Computed values

tetragonal BaFeCoAs2 (I-4m2, #119), nickel dopant on an iron site, 1 out of 5 by MACE-MPA-0 (machine-learned potential) -> ΔE_sub -0.30 eV
trigonal ordered Hf0.5Zr0.5S2 (P-3m1, #164), selenium dopant on a sulfur site (next to 3 Hf), 1 out of 16 by r2SCAN+D3(BJ) -> ΔE_sub 0.50 eV
monoclinic titanium orthosilicate (TiSiO4) (C2, #5), hafnium dopant on a titanium site, 1 out of 6 by optB88-vdW (remark: doubtful: it includes the strain energy of another functional's geometry) -> ΔE_sub -0.60 eV
monoclinic Sc3Zn2InO8 (Cm, #8), zirconium dopant on a scandium site (site 3 of 3), 1 out of 6 by DFT-r2SCAN -> ΔE_sub 1.70 eV
monoclinic ScB3O6 (C2, #5), lead dopant on a scandium site, 1 out of 4 by DFT-PBE -> ΔE_sub 7.06 eV
rock-salt TiN (Fm-3m), O substituting for N, 1 in 16 by WC (remark: doubtful: it includes the strain energy of another functional's geometry) -> ΔE_sub -1.37 eV
delafossite silver indium oxide, lead dopant on an indium site, 1 out of 7 by DFT-PBE (remark: doubtful: it includes the strain energy of another functional's geometry) -> ΔE_sub 1.62 eV
orthorhombic Sn2WMoS8 (Pmm2, #25), antimony dopant on a tin site (site 1 of 2), 1 out of 4 by rVV10 -> ΔE_sub 0.36 eV
Sn2SbCl (R-3m), O substituting for Cl, 1 in 7 by DFT-PBE -> ΔE_sub -0.64 eV
HfGa2-type TiAl2, zinc dopant on an aluminum site (next to 6 Al and 6 Ti), 1 out of 16 by DFT-PBEsol (remark: doubtful: it includes the strain energy of another functional's geometry) -> ΔE_sub 0.21 eV
tetragonal TiWTaC3 (I4mm, #107), niobium dopant on a tantalum site, 1 out of 5 by TPSS (remark: doubtful: it includes the strain energy of another functional's geometry) -> ΔE_sub 0.34 eV
trigonal Cd2MnS3 (P3m1, #156), selenium dopant on a sulfur site (next to 3 Cd and 1 Mn), 1 out of 12 by DFT-r2SCAN (remark: not the ground state; doubtful: it includes the strain energy of another functional's geometry) -> ΔE_sub 0.27 eV
rhombohedral Ta2NbN3 (R32, #155), zirconium dopant on a tantalum site, 1 out of 8 by PET-OMAD-S (machine-learned potential) -> ΔE_sub -0.63 eV
trigonal BiSb5Te6 (P3m1, #156), tin dopant on an antimony site (site 3 of 5), 1 out of 15 by DFT (LDA) (remark: doubtful: it includes the strain energy of another functional's geometry) -> ΔE_sub -0.19 eV
rhombohedral Ti4C3 (R-3m, #166), cadmium dopant on a titanium site (site 2 of 2), 1 out of 16 by PET-MAD-S 1.6 (machine-learned potential) -> ΔE_sub 2.87 eV
cubic Mo6InAs (Pm-3, #200), silicon dopant on an indium site, 1 out of 4 by PET-OMAD-S (machine-learned potential) -> ΔE_sub -2.10 eV
Sn4Se7S (P3m1), Sb substituting for Se (site 3 of 3), 1 in 21 by rVV10 -> ΔE_sub 1.18 eV
SiGe2C (P-4m2), In substituting for Si, 1 in 8 by PET-MAD-S 1.6 (machine-learned potential) -> ΔE_sub 1.25 eV
rhombohedral ordered Ge0.75Si0.25 (R-3m, #166), aluminum dopant on a silicon site, 1 out of 8 by DFT-r2SCAN (remark: doubtful: it includes the strain energy of another functional's geometry) -> ΔE_sub 0.45 eV
tetragonal NbZrO4 (P-4m2, #115), silicon dopant on a niobium site, biaxial ε∥ = -2.4% on (001), doping level 1/4 by DFT-PBE (remark: doubtful: it includes the strain energy of another functional's geometry) -> ΔE_sub -1.16 eV
B2 TiFe, ruthenium dopant on an iron site, 1 out of 16 by SevenNet-0 (machine-learned potential) -> ΔE_sub -0.25 eV
Si2GeSn (R3m), Ga substituting for Sn, 1 in 7 by PET-OMAD-S (machine-learned potential) -> ΔE_sub -0.31 eV
Ta4NbN5 (P-6m2), Zr substituting for Nb, 1 in 4 by DFT-r2SCAN -> ΔE_sub -0.21 eV
hexagonal YSc3B8 (P6/mmm, #191), nitrogen dopant on a boron site (site 1 of 2), 1 out of 16 by DFT (LDA) (remark: doubtful: it includes the strain energy of another functional's geometry) -> ΔE_sub -0.27 eV
monoclinic ScGaO3 (Cm, #8), cadmium dopant on a scandium site (6-fold site), 1 out of 6 by r2SCAN+D3(BJ)-ATM (remark: doubtful: it includes the strain energy of another functional's geometry) -> ΔE_sub 7.95 eV
trigonal ordered Sn0.25Ge0.75 (P3m1, #156), phosphorus dopant on a germanium site (next to 1 Ge and 3 Sn), 1 out of 27 by PET-MAD-S 1.6 (machine-learned potential) -> ΔE_sub -0.10 eV
monoclinic PdTaNbSe6 (Cm, #8), arsenic dopant on a selenium site (site 1 of 6), 1 out of 30 by rev-vdW-DF2 (remark: doubtful: it includes the strain energy of another functional's geometry) -> ΔE_sub 1.21 eV
SnBiSbTe4, aluminum dopant on a tin site in a sheet, 1 out of 4 by DFT-PBE -> ΔE_sub 0.45 eV
rutile-type silica, nitrogen dopant on an oxygen site, 1 out of 16 by DFT-PBE (remark: doubtful: it includes the strain energy of another functional's geometry) -> ΔE_sub 4.50 eV
orthorhombic Hf3AlN (Cmcm, #63), oxygen dopant on a nitrogen site, 1 out of 6 by rSCAN (remark: doubtful: it includes the strain energy of another functional's geometry) -> ΔE_sub -1.33 eV
L12 AuAg3 (Pm-3m), Zn substituting for Au, 1 in 8 by DFT-r2SCAN -> ΔE_sub 0.18 eV
trigonal In3GaTe2Se2 (P3m1, #156), antimony dopant on a selenium site (next to 3 Ga), 1 out of 8 by SevenNet-0+D3(BJ) (machine-learned potential) -> ΔE_sub 0.77 eV